* Ce2O8Sr5 (Cmcm): r²SCAN (remark: the magnetic order is undecided) net spin moment 0.13 μ_B/atom
* copper(II) nitrate (Cu(NO3)2) (Pbca): r2SCAN+U calculated energy gap 2.14 eV
* Mg3IrW4O16 (P2/c): r2SCAN+U maximum local magnetic moment 0.38 Bohr magnetons, saturation magnetization 0.04 T, FM stabilisation energy against the most favourable competing order 22.6 meV per magnetic atom
* La9O21PoTa2 (P1): r2SCANh E_form -3.39 eV per atom
* Nb3Si2 (P4/mbm): r²SCAN bulk elastic modulus 203 GPa
* KBa7Sc4Nb4O24 (P-43m), neutral O vacancy, O-rich: PBEsol formation energy E_f 0.40 eV
* Mo6NdSb2Te6 (R-3): r²SCAN E_form -0.36 eV per atom
* Er6I10Pt (P-1): HSE06 (remark: 4f levels left out) calculated energy gap 1.23 eV
* (11-22) Co3GaSc2 surface (P63/mmc): r²SCAN E_surf 1.97 J m-2
* La12OCl34 (Pm), site: La5: r2SCAN+U ΔSCF Stokes shift of the Ce³⁺ emission 0.11 eV
* CsLaAu2As2 (P63/mmc): r²SCAN ρ 8.06 g cm⁻³, decomposition energy (negative if stable) 4 meV/atom, cohesive energy (E_coh) 3.78 eV per atom, DOS at EF 0.05 per eV per atom
* Al2Ga4O9 (C2/m), carriers: electrons: HSE06 minimum eigenvalue of the electron effective mass tensor at the HSE06 level 0.32 m₀, HSE06 conduction-band effective mass in the heavy-mass direction 0.82 m₀, assured conduction-band density of states effective mass at the HSE06 level 0.41 m₀, electron Fermi-surface complexity factor calculated with the HSE06 hybrid functional 1, assured Fermi surface complexity factor for electrons from HSE06 1, minimum vertical separation between the two lowest conduction bands near the CBM (HSE06) 0.82 eV
* Ca3N2 (P-1): r²SCAN mean atomic volume 18.5 Å3/atom
* As2Ba2Cd (Pmmn): r²SCAN high-frequency dielectric constant ε∞ (r2SCAN) 9.54
* AlHf3LiNiPd2Sn2 (Imm2): r2SCANh net spin moment 0.00 μ_B/atom
* (112) D023 titanium trialuminide surface: r²SCAN E_surf 1.68 J m-2
* Nb3C2As (P63/mmc): r²SCAN rigidity modulus 114 GPa, Young's modulus (Y) 292 GPa
* iron diselenide (FeSe2) (P21/c): r2SCAN+rVV10 bulk elastic modulus 129 GPa; vs measured: FeSe2 (marcasite type (ferroselite), Pnnm): bulk modulus 121.6 GPa (single crystal, 298 K, second-order Birch-Murnaghan fit to 46 GPa, X-ray diffraction under pressure)
* (221) L12 Fe3Ge surface: r²SCAN E_surf 1.97 J m-2
* TiIrP (F-43m): the study of doping limits (r2SCAN, against HSE06's band edges) p-type pinning energy relative to the VBM -0.14 eV, n-type pinning energy below the CBM 0.14 eV
* (100) CuScSn surface (F-43m): r²SCAN E_surf 1.46 J m-2
* Co7GaZr4 (Amm2): r²SCAN ρ 8.18 g cm⁻³, decomposition energy (negative if stable) 60 meV/atom, cohesive energy (E_coh) 5.15 eV per atom, DOS at EF 0.82 per eV per atom
* (0001) Se2SiV2 surface (P-3m1): r²SCAN E_surf 0.06 J m-2
* Mg8ScZr7N16 (P-42m): r²SCAN ρ 5.02 g cm⁻³, decomposition energy (negative if stable) 28 meV/atom, cohesive energy (E_coh) 5.76 eV per atom, DOS at EF 0.17 per eV per atom
* La3Mo6O24Pb (P1): r²SCAN high-frequency dielectric constant ε∞ (r2SCAN) 4.10
* KPbBiTeO6 (P1): r²SCAN mean atomic volume 15.9 Å3/atom
* Rb2NiTeO6 (P-3m1): r2SCAN+U mean atomic volume 16.5 Å3/atom
* HoPt (Pnma), (210) surface: r²SCAN E_surf 1.19 J m-2
* As4Hf5 (P-3m1): r²SCAN rigidity modulus 71 GPa, Young's modulus (Y) 179 GPa
* KNaBaO2 (P21/m), (001) surface: r2SCAN+rVV10 IE (semilocal DFT) 2.25 eV, depth of the conduction band minimum below the vacuum level in semilocal DFT -0.90 eV
* CaEr6Ir14Si14Sr (P4mm): r²SCAN E_form -1.11 eV per atom
* Sc3CoPt2 (Cmmm): r²SCAN maximum local magnetic moment 1.57 Bohr magnetons, saturation magnetization 0.12 T, modulus of the electron spin polarization P(EF) 34 %, FM stabilisation energy against the most favourable competing order 22 meV per magnetic atom